formula; space group; method; remark; highest optical phonon frequency at Γ [cm⁻¹]
rhombohedral Al2 C1 Zn1; R-3m; DFT (PBEsol); without LO-TO splitting; 607